Relaxed structures from a DFT study of Co substituting for Al at the coincidence interface of RuAl(110) with N-terminated TiN(111)

They can include metastable forms and reference structures, such as a clean host or a free molecule. Learned potentials proposed many of the starting structures, and made any amorphous part.

A periodic cell (Al77CoN84Ru78Ti63, net moment 3.8 μB), relaxed in r2SCAN with the first 68 atoms held:
303
Lattice="-2.9827 8.4365 0 -17.8964 -4.2182 0 0.0428 -0.6317 20.9972" pbc="T T T"
Ti -6.276 -0.769 17.341
Ti -1.321 0.802 17.264
Ti -15.205 1.019 17.34
Ti -4.257 1.421 17.283
Ti -18.213 1.636 17.342
Ti -11.225 5.445 17.327
Ti -3.301 6.458 17.33
Ti -16.229 -4.036 17.393
Ti -11.24 -2.417 17.398
Ti -17.233 -1.185 17.447
Ti -9.238 -0.168 17.371
Ti -12.188 0.432 17.402
Ti -7.21 2.055 17.411
Ti -16.2 3.789 17.416
Ti -5.223 4.242 17.444
Ti -8.235 4.855 17.353
Ti -6.272 7.06 17.384
Ti -14.247 -1.791 17.511
Ti -10.185 2.658 17.452
Ti -13.209 3.204 17.458
Ti -2.273 3.633 17.485
N -17.883 -4.485 18.329
N -19.894 1.172 18.316
N -3.921 3.05 18.325
N -17.866 3.3 18.32
N -6.909 3.782 18.322
N -18.877 -1.853 18.401
N -2.942 0.342 18.428
N -14.887 2.618 18.404
N -9.933 4.431 18.433
N -4.916 5.973 18.383
N -15.898 -2.361 18.492
N -10.828 -0.698 18.526
N -16.986 0.495 18.493
N -5.899 0.877 18.505
N -8.864 1.602 18.53
N -11.845 2.06 18.506
N -12.892 4.904 18.521
N -12.853 -2.908 18.565
N -7.933 -1.406 18.616
N -13.88 -0.031 18.613
N -7.905 6.545 18.618
Ru -12.301 -0.96 19.931
Ru -15.267 -0.964 19.99
Ru -9.402 -0.799 20.03
Ru -6.415 -0.804 19.986
Al -1.974 1.276 20.005
Ru -18.279 -0.886 20.083
Ru -3.489 -0.833 20.1
Al -13.861 1.266 20.127
Ru -9.4 3.31 20.069
Ru -12.399 3.364 20.076
Al -10.833 5.459 20.068
Al -16.813 -3.007 20.161
Al -10.811 -3.02 20.215
Al -19.839 1.221 20.199
Al -16.813 1.253 20.227
Al -10.934 1.277 20.153
Al -7.927 1.266 20.227
Al -4.974 1.277 20.187
Ru -18.278 3.332 20.22
Ru -3.528 3.348 20.229
Ru -15.349 3.351 20.187
Ru -6.46 3.392 20.171
Al -7.901 5.463 20.235
Al -4.966 5.511 20.235
Ru -3.383 7.598 20.181
Al -13.825 -3.034 20.267
Ru -18.412 -2.357 1.167
Ru -15.412 -2.359 1.217
Ru -12.382 -2.335 1.228
Al -16.874 -0.253 1.246
Al -13.911 -0.258 1.248
Ru -15.365 1.837 1.183
Ru -12.413 1.834 1.161
Ru -9.447 1.831 1.209
Ru -18.372 1.865 1.207
Ru -6.459 1.865 1.219
Ru -3.457 1.894 1.181
Al -13.864 3.972 1.249
Al -10.919 3.964 1.209
Ru -12.384 6.112 1.185
Ru -9.461 6.096 1.153
Ru -6.479 6.094 1.247
Ru -3.479 6.082 1.212
Al -10.932 -0.244 1.268
Al -7.912 -0.24 1.276
Al -4.966 -0.23 1.272
Al -2.027 -0.24 1.26
Al -19.901 3.97 1.308
Al -16.865 3.973 1.318
Al -7.979 3.971 1.277
Al -4.989 3.986 1.347
Al -1.934 3.984 1.266
Al -16.916 -2.356 3.327
Al -13.903 -2.357 3.336
Al -10.898 -2.356 3.337
Ru -12.418 -0.253 3.349
Ru -15.405 -0.247 3.344
Al -19.872 1.871 3.341
Al -16.881 1.868 3.326
Al -13.899 1.86 3.322
Al -10.936 1.857 3.328
Al -7.939 1.862 3.341
Al -4.946 1.872 3.34
Al -1.989 1.869 3.33
Ru -12.403 3.972 3.327
Ru -9.448 3.967 3.335
Al -10.913 6.081 3.322
Al -7.97 6.08 3.331
Al -4.963 6.081 3.344
Ru -9.421 -0.255 3.36
Ru -18.38 -0.244 3.352
Ru -6.446 -0.242 3.353
Ru -3.478 -0.238 3.357
Ru -18.381 3.978 3.37
Ru -15.379 3.977 3.354
Ru -6.467 3.97 3.377
Ru -3.456 3.973 3.371
Ru -3.49 8.198 3.358
Ru -18.402 -2.352 5.449
Ru -15.392 -2.359 5.429
Al -10.921 -0.232 5.443
Ru -12.428 1.866 5.441
Ru -9.415 1.867 5.429
Ru -9.446 6.081 5.446
Ru -6.461 6.086 5.439
Ru -12.374 -2.357 5.467
Ru -9.441 -2.363 5.465
Al -16.899 -0.25 5.476
Al -13.91 -0.248 5.456
Al -7.92 -0.242 5.469
Al -4.969 -0.244 5.475
Al -2.004 -0.242 5.466
Ru -18.378 1.868 5.458
Ru -15.406 1.864 5.452
Ru -6.437 1.868 5.468
Ru -3.48 1.871 5.481
Al -19.879 3.978 5.461
Al -16.863 3.978 5.473
Al -13.899 3.958 5.464
Al -10.936 3.966 5.46
Al -7.951 3.978 5.462
Al -4.951 3.98 5.474
Al -1.982 3.978 5.482
Ru -3.47 6.086 5.457
Al -16.911 -2.355 7.483
Al -13.888 -2.351 7.496
Co -10.895 -2.371 7.546
Al -10.893 1.849 7.455
Al -13.95 1.858 7.535
Al -7.904 1.866 7.522
Al -10.911 6.067 7.535
Al -7.975 6.075 7.519
Al -4.956 6.081 7.535
Ru -12.397 -0.257 7.577
Ru -9.43 -0.285 7.555
Ru -6.431 -0.257 7.645
Ru -3.503 -0.275 7.615
Ru -0.516 -0.267 7.572
Ru -18.414 -0.22 7.622
Ru -15.402 -0.241 7.594
Al -19.87 1.875 7.553
Al -16.912 1.864 7.551
Al -4.965 1.872 7.592
Al -2.018 1.863 7.556
Ru -18.361 3.972 7.581
Ru -15.354 3.991 7.638
Ru -12.444 3.97 7.619
Ru -9.433 3.97 7.585
Ru -6.439 4.003 7.591
Ru -3.471 4.003 7.643
Al -19.907 4.02 9.528
Ru -18.384 -2.37 9.611
Ru -12.439 -2.398 9.594
Ru -15.456 -2.344 9.583
Al -16.919 -0.267 9.569
Al -10.889 -0.3 9.572
Al -7.943 -0.258 9.561
Al -13.892 -0.235 9.598
Al -2.049 -0.212 9.581
Ru -9.375 1.806 9.614
Ru -12.314 1.861 9.553
Al -10.873 3.924 9.615
Al -7.916 3.936 9.569
Al -4.907 3.928 9.643
Al -16.928 3.999 9.64
Ru -9.393 -2.39 9.684
Al -5.011 -0.255 9.726
Ru -3.443 1.84 9.721
Ru -15.462 1.884 9.704
Ru -6.439 1.895 9.723
Al -1.978 3.935 9.674
Ru -18.471 1.949 9.805
Al -13.863 3.925 9.812
Ru -9.43 6.008 9.811
Ru -6.441 6.003 9.766
Ru -3.542 6.164 9.863
N -7.941 -1.348 11.172
N -0.007 -0.317 11.229
N -1.964 5.24 11.181
N -7.911 6.613 11.181
N -2.95 0.302 11.275
N -16.754 0.494 11.302
N -3.998 3.147 11.29
N -17.842 3.348 11.305
N -6.979 3.604 11.266
N -9.946 4.33 11.292
N -5.015 5.905 11.268
N -18.853 -1.626 11.389
N -10.92 -0.76 11.423
N -5.914 0.773 11.361
N -14.86 2.841 11.393
N -12.894 4.865 11.366
N -12.871 -2.962 11.451
N -15.875 -2.31 11.479
N -13.849 -0.177 11.481
N -8.937 1.425 11.472
N -11.924 2.157 11.469
Ti -13.568 1.576 12.313
Ti -2.633 2.003 12.338
Ti -16.507 2.174 12.349
Ti -5.658 2.547 12.344
Ti -19.492 2.78 12.288
Ti -14.528 -3.41 12.4
Ti -17.54 -2.8 12.384
Ti -9.57 -1.853 12.411
Ti -7.61 0.351 12.441
Ti -10.619 0.97 12.354
Ti -8.634 3.15 12.381
Ti -3.654 4.775 12.394
Ti -6.604 5.374 12.426
Ti -4.603 7.625 12.396
Ti -12.541 -1.252 12.451
Ti -15.527 -0.645 12.456
Ti -4.619 -0.237 12.466
Ti -18.535 -0.03 12.456
Ti -11.587 3.787 12.514
Ti -14.525 4.406 12.537
Ti -9.566 5.975 12.456
N -1.315 0.846 13.639
N -18.192 1.665 13.629
N -2.296 3.661 13.647
N -5.279 4.23 13.636
N -8.252 4.835 13.65
N -3.289 6.456 13.606
N -6.277 7.037 13.641
N -16.222 -4.012 13.668
N -11.219 -2.377 13.746
N -14.209 -1.804 13.743
N -17.199 -1.174 13.692
N -6.278 -0.794 13.684
N -9.248 -0.189 13.717
N -12.224 0.427 13.739
N -15.202 1.048 13.698
N -4.287 1.443 13.655
N -7.262 2.022 13.679
N -10.237 2.627 13.715
N -13.212 3.228 13.743
N -16.203 3.84 13.732
N -11.228 5.465 13.694
Ti -17.866 -4.543 14.816
Ti -2.97 0.264 14.841
Ti -15.883 -2.304 14.933
Ti -18.879 -1.709 14.867
Ti -7.905 -1.324 14.908
Ti -10.863 -0.723 14.929
Ti -13.873 -0.13 14.936
Ti -16.871 0.496 14.897
Ti -5.948 0.878 14.887
Ti -19.865 1.121 14.858
Ti -8.913 1.497 14.928
Ti -11.902 2.098 14.939
Ti -14.861 2.7 14.929
Ti -3.943 3.112 14.857
Ti -17.857 3.296 14.863
Ti -6.929 3.71 14.868
Ti -9.895 4.327 14.908
Ti -4.982 5.93 14.867
Ti -7.939 6.531 14.888
Ti -12.892 -2.903 14.978
Ti -12.875 4.944 14.955
N -1.643 -0.851 16.046
N -14.534 -3.432 16.127
N -17.537 -2.849 16.061
N -4.616 -0.258 16.103
N -18.538 -0.058 16.099
N -7.591 0.371 16.145
N -13.547 1.546 16.148
N -2.632 1.98 16.052
N -16.542 2.165 16.105
N -5.606 2.58 16.08
N -19.53 2.795 16.052
N -8.582 3.184 16.116
N -11.557 3.764 16.14
N -3.621 4.779 16.056
N -6.594 5.396 16.079
N -9.565 6.001 16.111
N -9.567 -1.828 16.155
N -12.555 -1.248 16.189
N -15.547 -0.674 16.166
N -10.564 0.977 16.159
N -14.529 4.363 16.156

A periodic cell (Al77CoN84Ru78Ti63, net moment 4.2 μB), relaxed in r2SCAN with the first 68 atoms held:
303
Lattice="-2.9827 8.4365 0 -17.8964 -4.2182 0 0.0428 -0.6317 20.9972" pbc="T T T"
Ti -6.276 -0.769 17.341
Ti -1.321 0.802 17.264
Ti -15.205 1.019 17.34
Ti -4.257 1.421 17.283
Ti -18.213 1.636 17.342
Ti -11.225 5.445 17.327
Ti -3.301 6.458 17.33
Ti -16.229 -4.036 17.393
Ti -11.24 -2.417 17.398
Ti -17.233 -1.185 17.447
Ti -9.238 -0.168 17.371
Ti -12.188 0.432 17.402
Ti -7.21 2.055 17.411
Ti -16.2 3.789 17.416
Ti -5.223 4.242 17.444
Ti -8.235 4.855 17.353
Ti -6.272 7.06 17.384
Ti -14.247 -1.791 17.511
Ti -10.185 2.658 17.452
Ti -13.209 3.204 17.458
Ti -2.273 3.633 17.485
N -17.883 -4.485 18.329
N -19.894 1.172 18.316
N -3.921 3.05 18.325
N -17.866 3.3 18.32
N -6.909 3.782 18.322
N -18.877 -1.853 18.401
N -2.942 0.342 18.428
N -14.887 2.618 18.404
N -9.933 4.431 18.433
N -4.916 5.973 18.383
N -15.898 -2.361 18.492
N -10.828 -0.698 18.526
N -16.986 0.495 18.493
N -5.899 0.877 18.505
N -8.864 1.602 18.53
N -11.845 2.06 18.506
N -12.892 4.904 18.521
N -12.853 -2.908 18.565
N -7.933 -1.406 18.616
N -13.88 -0.031 18.613
N -7.905 6.545 18.618
Ru -12.301 -0.96 19.931
Ru -15.267 -0.964 19.99
Ru -9.402 -0.799 20.03
Ru -6.415 -0.804 19.986
Al -1.974 1.276 20.005
Ru -18.279 -0.886 20.083
Ru -3.489 -0.833 20.1
Al -13.861 1.266 20.127
Ru -9.4 3.31 20.069
Ru -12.399 3.364 20.076
Al -10.833 5.459 20.068
Al -16.813 -3.007 20.161
Al -10.811 -3.02 20.215
Al -19.839 1.221 20.199
Al -16.813 1.253 20.227
Al -10.934 1.277 20.153
Al -7.927 1.266 20.227
Al -4.974 1.277 20.187
Ru -18.278 3.332 20.22
Ru -3.528 3.348 20.229
Ru -15.349 3.351 20.187
Ru -6.46 3.392 20.171
Al -7.901 5.463 20.235
Al -4.966 5.511 20.235
Ru -3.383 7.598 20.181
Al -13.825 -3.034 20.267
Ru -18.415 -2.356 1.164
Ru -15.413 -2.357 1.218
Ru -12.383 -2.333 1.227
Al -16.878 -0.252 1.248
Al -13.912 -0.257 1.249
Ru -15.367 1.835 1.184
Ru -12.414 1.832 1.159
Ru -9.449 1.836 1.208
Ru -18.373 1.869 1.208
Ru -6.461 1.866 1.22
Ru -3.459 1.895 1.182
Al -13.866 3.972 1.247
Al -10.922 3.966 1.207
Ru -12.385 6.113 1.183
Ru -9.463 6.098 1.155
Ru -6.481 6.095 1.247
Ru -3.48 6.083 1.212
Al -10.93 -0.244 1.263
Al -7.914 -0.238 1.278
Al -4.968 -0.229 1.272
Al -2.031 -0.239 1.259
Al -19.902 3.972 1.307
Al -16.865 3.974 1.321
Al -7.98 3.974 1.276
Al -4.991 3.987 1.347
Al -1.936 3.987 1.267
Al -16.926 -2.353 3.318
Al -13.901 -2.353 3.34
Al -10.895 -2.354 3.329
Ru -15.409 -0.252 3.344
Ru -12.414 -0.251 3.345
Al -19.873 1.877 3.34
Al -16.884 1.87 3.329
Al -13.906 1.862 3.321
Al -10.938 1.859 3.327
Al -7.939 1.866 3.343
Al -4.949 1.875 3.341
Al -1.993 1.872 3.328
Ru -12.406 3.967 3.323
Ru -9.452 3.971 3.332
Al -10.921 6.083 3.328
Al -7.973 6.083 3.332
Al -4.967 6.084 3.345
Ru -18.385 -0.239 3.355
Ru -9.428 -0.244 3.358
Ru -6.45 -0.239 3.354
Ru -3.481 -0.235 3.358
Ru -18.386 3.99 3.373
Ru -15.378 3.981 3.357
Ru -6.47 3.973 3.377
Ru -3.46 3.977 3.37
Ru -3.495 8.2 3.355
Ru -15.389 -2.356 5.448
Ru -9.438 -2.356 5.444
Ru -18.402 -2.346 5.444
Al -13.914 -0.238 5.449
Ru -12.429 1.867 5.434
Ru -9.424 1.871 5.426
Ru -9.446 6.084 5.448
Ru -6.464 6.089 5.442
Ru -12.412 -2.355 5.461
Al -16.904 -0.239 5.469
Al -10.926 -0.239 5.455
Al -7.924 -0.24 5.472
Al -4.972 -0.24 5.476
Al -2.005 -0.237 5.466
Ru -18.388 1.875 5.463
Ru -15.406 1.869 5.455
Ru -6.44 1.872 5.471
Ru -3.482 1.875 5.48
Al -19.891 3.981 5.454
Al -16.869 3.971 5.467
Al -13.899 3.972 5.469
Al -10.944 3.973 5.463
Al -7.955 3.978 5.461
Al -4.955 3.982 5.473
Al -1.987 3.981 5.483
Ru -3.475 6.088 5.455
Al -16.926 -2.346 7.481
Co -13.902 -2.35 7.494
Al -13.95 1.859 7.533
Al -10.905 1.859 7.457
Al -7.913 1.871 7.526
Al -10.929 6.073 7.53
Al -7.979 6.081 7.523
Al -4.957 6.085 7.536
Al -10.879 -2.354 7.551
Ru -12.431 -0.262 7.581
Ru -6.432 -0.254 7.646
Ru -3.502 -0.273 7.615
Ru -0.516 -0.263 7.572
Ru -18.414 -0.208 7.619
Ru -15.404 -0.248 7.583
Ru -9.421 -0.249 7.558
Al -19.881 1.878 7.553
Al -16.915 1.88 7.55
Al -4.968 1.875 7.593
Al -2.021 1.868 7.553
Ru -12.444 3.95 7.618
Ru -18.37 3.994 7.57
Ru -15.39 4.001 7.628
Ru -9.436 3.978 7.584
Ru -6.442 4.008 7.593
Ru -3.475 4.006 7.642
Ru -15.44 -2.335 9.549
Al -19.909 4.032 9.531
Ru -18.388 -2.358 9.609
Ru -12.502 -2.388 9.599
Al -16.918 -0.26 9.57
Al -10.893 -0.301 9.563
Al -7.949 -0.253 9.564
Al -13.911 -0.216 9.603
Al -2.048 -0.205 9.578
Ru -9.387 1.819 9.628
Ru -12.318 1.854 9.567
Al -10.882 3.933 9.611
Al -7.92 3.942 9.572
Al -4.91 3.932 9.645
Al -16.94 3.99 9.636
Ru -9.384 -2.392 9.703
Al -5.015 -0.25 9.726
Ru -3.443 1.844 9.721
Ru -15.463 1.884 9.694
Ru -6.443 1.9 9.725
Al -1.982 3.943 9.667
Ru -18.481 1.959 9.79
Al -13.878 3.938 9.796
Ru -9.433 6.013 9.81
Ru -6.443 6.008 9.766
Ru -3.544 6.172 9.865
N -7.937 -1.337 11.18
N -0.003 -0.321 11.232
N -1.959 5.237 11.181
N -7.912 6.613 11.181
N -2.948 0.302 11.274
N -16.748 0.488 11.308
N -3.996 3.147 11.291
N -17.836 3.343 11.304
N -6.978 3.604 11.267
N -9.944 4.329 11.288
N -5.015 5.902 11.269
N -18.849 -1.631 11.394
N -10.915 -0.766 11.415
N -5.91 0.776 11.361
N -14.858 2.834 11.392
N -12.9 4.862 11.372
N -12.848 -2.974 11.461
N -15.87 -2.321 11.461
N -13.842 -0.183 11.485
N -8.93 1.423 11.474
N -11.921 2.157 11.472
Ti -13.563 1.573 12.32
Ti -2.63 2.002 12.338
Ti -5.655 2.548 12.344
Ti -19.486 2.778 12.287
Ti -14.52 -3.413 12.393
Ti -17.528 -2.799 12.373
Ti -9.567 -1.855 12.418
Ti -7.606 0.35 12.442
Ti -10.615 0.964 12.352
Ti -16.5 2.169 12.352
Ti -8.631 3.152 12.384
Ti -3.649 4.775 12.392
Ti -6.601 5.373 12.426
Ti -4.6 7.624 12.394
Ti -12.532 -1.256 12.457
Ti -15.519 -0.648 12.451
Ti -4.616 -0.238 12.466
Ti -18.53 -0.031 12.456
Ti -11.583 3.785 12.514
Ti -14.517 4.398 12.541
Ti -9.564 5.976 12.455
N -1.311 0.843 13.638
N -18.191 1.662 13.63
N -2.294 3.659 13.647
N -5.277 4.23 13.636
N -3.286 6.456 13.605
N -6.274 7.036 13.64
N -16.218 -4.015 13.667
N -14.207 -1.809 13.74
N -17.194 -1.179 13.689
N -6.275 -0.795 13.685
N -9.246 -0.189 13.718
N -12.219 0.425 13.739
N -15.2 1.042 13.698
N -4.284 1.443 13.655
N -7.259 2.022 13.68
N -10.235 2.626 13.716
N -13.207 3.224 13.746
N -16.201 3.836 13.732
N -8.25 4.835 13.65
N -11.224 5.463 13.694
N -11.215 -2.38 13.751
Ti -17.865 -4.544 14.817
Ti -2.969 0.262 14.841
Ti -15.88 -2.308 14.93
Ti -18.877 -1.713 14.868
Ti -7.902 -1.325 14.909
Ti -10.86 -0.724 14.928
Ti -13.871 -0.134 14.936
Ti -16.868 0.493 14.896
Ti -5.945 0.878 14.888
Ti -19.864 1.118 14.859
Ti -8.912 1.497 14.928
Ti -11.899 2.095 14.939
Ti -14.859 2.696 14.931
Ti -3.94 3.111 14.857
Ti -17.855 3.293 14.862
Ti -6.928 3.709 14.869
Ti -9.893 4.328 14.908
Ti -4.98 5.93 14.866
Ti -7.936 6.531 14.887
Ti -12.89 -2.906 14.978
Ti -12.872 4.941 14.956
N -1.641 -0.852 16.046
N -14.532 -3.434 16.126
N -17.535 -2.85 16.06
N -4.616 -0.258 16.104
N -18.536 -0.059 16.098
N -7.59 0.371 16.145
N -13.546 1.544 16.149
N -2.63 1.979 16.052
N -16.541 2.163 16.105
N -5.605 2.58 16.08
N -19.529 2.794 16.051
N -8.58 3.184 16.116
N -11.555 3.763 16.141
N -3.62 4.778 16.056
N -6.593 5.396 16.08
N -9.564 6.001 16.111
N -9.566 -1.83 16.155
N -12.554 -1.25 16.189
N -15.545 -0.676 16.165
N -10.563 0.975 16.16
N -14.528 4.361 16.157

A periodic cell (Al77CoN84Ru78Ti63, net moment 3.2 μB), relaxed in r2SCAN with the first 68 atoms held:
303
Lattice="-2.9827 8.4365 0 -17.8964 -4.2182 0 0.0428 -0.6317 20.9972" pbc="T T T"
Ti -6.276 -0.769 17.341
Ti -1.321 0.802 17.264
Ti -15.205 1.019 17.34
Ti -4.257 1.421 17.283
Ti -18.213 1.636 17.342
Ti -11.225 5.445 17.327
Ti -3.301 6.458 17.33
Ti -16.229 -4.036 17.393
Ti -11.24 -2.417 17.398
Ti -17.233 -1.185 17.447
Ti -9.238 -0.168 17.371
Ti -12.188 0.432 17.402
Ti -7.21 2.055 17.411
Ti -16.2 3.789 17.416
Ti -5.223 4.242 17.444
Ti -8.235 4.855 17.353
Ti -6.272 7.06 17.384
Ti -14.247 -1.791 17.511
Ti -10.185 2.658 17.452
Ti -13.209 3.204 17.458
Ti -2.273 3.633 17.485
N -17.883 -4.485 18.329
N -19.894 1.172 18.316
N -3.921 3.05 18.325
N -17.866 3.3 18.32
N -6.909 3.782 18.322
N -18.877 -1.853 18.401
N -2.942 0.342 18.428
N -14.887 2.618 18.404
N -9.933 4.431 18.433
N -4.916 5.973 18.383
N -15.898 -2.361 18.492
N -10.828 -0.698 18.526
N -16.986 0.495 18.493
N -5.899 0.877 18.505
N -8.864 1.602 18.53
N -11.845 2.06 18.506
N -12.892 4.904 18.521
N -12.853 -2.908 18.565
N -7.933 -1.406 18.616
N -13.88 -0.031 18.613
N -7.905 6.545 18.618
Ru -12.301 -0.96 19.931
Ru -15.267 -0.964 19.99
Ru -9.402 -0.799 20.03
Ru -6.415 -0.804 19.986
Al -1.974 1.276 20.005
Ru -18.279 -0.886 20.083
Ru -3.489 -0.833 20.1
Al -13.861 1.266 20.127
Ru -9.4 3.31 20.069
Ru -12.399 3.364 20.076
Al -10.833 5.459 20.068
Al -16.813 -3.007 20.161
Al -10.811 -3.02 20.215
Al -19.839 1.221 20.199
Al -16.813 1.253 20.227
Al -10.934 1.277 20.153
Al -7.927 1.266 20.227
Al -4.974 1.277 20.187
Ru -18.278 3.332 20.22
Ru -3.528 3.348 20.229
Ru -15.349 3.351 20.187
Ru -6.46 3.392 20.171
Al -7.901 5.463 20.235
Al -4.966 5.511 20.235
Ru -3.383 7.598 20.181
Al -13.825 -3.034 20.267
Ru -18.413 -2.36 1.167
Ru -15.412 -2.361 1.218
Ru -12.382 -2.337 1.227
Al -16.877 -0.256 1.244
Al -13.91 -0.261 1.244
Ru -15.366 1.832 1.18
Ru -12.413 1.832 1.157
Ru -9.447 1.833 1.207
Ru -18.372 1.863 1.207
Ru -6.459 1.863 1.219
Ru -3.456 1.892 1.181
Al -13.864 3.97 1.246
Al -10.92 3.964 1.207
Ru -12.384 6.111 1.184
Ru -9.461 6.095 1.155
Ru -6.479 6.091 1.247
Ru -3.479 6.08 1.212
Al -10.93 -0.246 1.262
Al -7.913 -0.241 1.276
Al -4.965 -0.232 1.271
Al -2.028 -0.242 1.26
Al -19.901 3.968 1.308
Al -16.864 3.971 1.319
Al -7.978 3.97 1.276
Al -4.989 3.984 1.348
Al -1.934 3.982 1.267
Al -16.919 -2.361 3.325
Al -13.901 -2.361 3.338
Al -10.898 -2.36 3.336
Ru -15.407 -0.253 3.335
Ru -12.416 -0.251 3.338
Al -19.872 1.866 3.341
Al -16.882 1.864 3.329
Al -13.904 1.856 3.319
Al -10.934 1.854 3.328
Al -7.937 1.858 3.341
Al -4.945 1.867 3.339
Al -1.989 1.864 3.33
Ru -12.405 3.963 3.322
Ru -9.449 3.962 3.333
Al -10.915 6.075 3.326
Al -7.97 6.075 3.333
Al -4.963 6.076 3.346
Ru -9.424 -0.252 3.354
Ru -18.38 -0.249 3.353
Ru -6.445 -0.247 3.351
Ru -3.477 -0.243 3.358
Ru -18.382 3.974 3.37
Ru -15.377 3.969 3.352
Ru -6.467 3.965 3.379
Ru -3.456 3.969 3.372
Ru -3.491 8.192 3.358
Ru -15.405 -2.367 5.427
Ru -12.399 -2.362 5.439
Ru -9.422 -2.362 5.446
Al -13.919 -0.257 5.443
Al -10.921 -0.249 5.441
Ru -12.433 1.856 5.432
Ru -9.419 1.856 5.428
Ru -6.46 6.077 5.444
Ru -18.404 -2.359 5.452
Al -16.898 -0.253 5.475
Al -4.968 -0.251 5.474
Al -7.915 -0.249 5.465
Al -2.004 -0.25 5.467
Ru -18.379 1.861 5.461
Ru -15.401 1.86 5.453
Ru -6.435 1.862 5.466
Ru -3.479 1.865 5.482
Al -19.883 3.968 5.461
Al -16.865 3.969 5.473
Al -13.895 3.965 5.472
Al -10.939 3.96 5.461
Al -7.953 3.967 5.463
Al -4.949 3.973 5.476
Al -1.982 3.971 5.484
Ru -9.439 6.071 5.452
Ru -3.47 6.078 5.457
Al -10.912 1.855 7.445
Al -16.913 -2.361 7.486
Al -13.893 -2.357 7.474
Al -10.878 -2.372 7.524
Al -13.94 1.853 7.541
Al -7.903 1.855 7.515
Al -10.917 6.064 7.527
Al -7.977 6.066 7.527
Al -4.955 6.072 7.537
Ru -12.39 -0.257 7.581
Ru -9.439 -0.261 7.577
Ru -6.432 -0.268 7.639
Ru -3.504 -0.286 7.618
Ru -0.519 -0.276 7.575
Ru -18.412 -0.227 7.625
Ru -15.397 -0.25 7.59
Al -19.868 1.867 7.555
Al -16.905 1.863 7.553
Al -4.964 1.862 7.591
Al -2.018 1.854 7.559
Ru -12.427 3.949 7.631
Ru -18.368 3.967 7.581
Ru -15.371 3.973 7.644
Ru -9.43 3.958 7.593
Ru -6.439 3.996 7.595
Ru -3.468 3.993 7.646
Al -19.905 4.008 9.53
Ru -18.382 -2.384 9.613
Ru -15.446 -2.354 9.578
Ru -12.463 -2.375 9.571
Co -10.927 -0.352 9.597
Al -16.915 -0.283 9.57
Al -7.938 -0.267 9.566
Al -13.888 -0.24 9.611
Al -2.053 -0.225 9.585
Ru -12.301 1.814 9.563
Ru -9.385 1.767 9.593
Al -10.873 3.897 9.63
Al -7.927 3.914 9.575
Al -4.907 3.915 9.643
Al -16.925 3.984 9.644
Ru -9.377 -2.371 9.677
Al -5.013 -0.269 9.725
Ru -3.445 1.83 9.723
Ru -15.462 1.864 9.71
Ru -6.441 1.88 9.717
Al -1.974 3.923 9.68
Ru -18.462 1.937 9.812
Al -13.85 3.914 9.805
Ru -9.446 5.995 9.816
Ru -6.444 5.985 9.767
Ru -3.543 6.151 9.862
N -7.929 -1.344 11.18
N -0.006 -0.313 11.228
N -1.966 5.241 11.182
N -7.911 6.62 11.172
N -2.949 0.3 11.277
N -16.757 0.498 11.297
N -3.999 3.145 11.291
N -17.842 3.349 11.306
N -6.98 3.607 11.265
N -9.95 4.335 11.301
N -5.014 5.91 11.27
N -12.86 -2.961 11.447
N -18.854 -1.622 11.385
N -10.908 -0.75 11.445
N -5.914 0.778 11.366
N -14.857 2.84 11.39
N -12.899 4.868 11.358
N -15.875 -2.307 11.475
N -13.858 -0.176 11.495
N -8.942 1.436 11.467
N -11.911 2.156 11.473
Ti -13.564 1.577 12.31
Ti -2.634 2.003 12.339
Ti -16.506 2.175 12.346
Ti -5.659 2.551 12.345
Ti -19.491 2.784 12.291
Ti -14.52 -3.402 12.395
Ti -17.538 -2.797 12.382
Ti -9.575 -1.854 12.402
Ti -12.535 -1.258 12.445
Ti -7.611 0.358 12.434
Ti -10.617 0.957 12.374
Ti -8.636 3.149 12.38
Ti -3.653 4.776 12.395
Ti -6.603 5.377 12.428
Ti -4.602 7.627 12.399
Ti -15.527 -0.643 12.459
Ti -4.619 -0.236 12.466
Ti -18.539 -0.028 12.456
Ti -11.582 3.785 12.515
Ti -14.523 4.405 12.533
Ti -9.573 5.979 12.461
N -1.314 0.848 13.639
N -18.192 1.666 13.629
N -2.297 3.661 13.647
N -5.279 4.232 13.636
N -3.288 6.458 13.607
N -6.277 7.038 13.641
N -16.222 -4.011 13.667
N -11.219 -2.377 13.75
N -14.209 -1.805 13.742
N -17.199 -1.173 13.692
N -6.278 -0.791 13.685
N -9.246 -0.187 13.717
N -12.224 0.428 13.741
N -15.203 1.05 13.698
N -4.286 1.444 13.655
N -7.263 2.025 13.679
N -10.235 2.632 13.721
N -13.211 3.229 13.742
N -16.203 3.842 13.729
N -8.252 4.839 13.65
N -11.226 5.466 13.696
Ti -17.867 -4.542 14.817
Ti -2.97 0.264 14.841
Ti -15.884 -2.305 14.934
Ti -18.879 -1.708 14.867
Ti -7.907 -1.319 14.908
Ti -10.863 -0.722 14.933
Ti -13.868 -0.13 14.934
Ti -16.872 0.497 14.898
Ti -5.948 0.879 14.887
Ti -19.865 1.122 14.858
Ti -8.913 1.502 14.928
Ti -11.902 2.102 14.941
Ti -14.86 2.701 14.927
Ti -3.942 3.114 14.856
Ti -17.857 3.297 14.86
Ti -6.93 3.712 14.868
Ti -9.891 4.33 14.911
Ti -4.981 5.931 14.867
Ti -7.937 6.534 14.89
Ti -12.891 -2.9 14.974
Ti -12.873 4.946 14.953
N -1.642 -0.851 16.047
N -14.533 -3.432 16.126
N -17.536 -2.848 16.061
N -4.616 -0.256 16.104
N -18.538 -0.057 16.099
N -7.591 0.373 16.146
N -13.547 1.547 16.148
N -2.632 1.98 16.052
N -16.541 2.166 16.105
N -5.605 2.581 16.08
N -19.529 2.795 16.051
N -8.581 3.186 16.117
N -11.557 3.766 16.14
N -3.621 4.779 16.057
N -6.595 5.397 16.08
N -9.566 6.003 16.111
N -9.567 -1.828 16.155
N -12.555 -1.248 16.19
N -15.546 -0.674 16.165
N -10.564 0.978 16.16
N -14.528 4.363 16.155
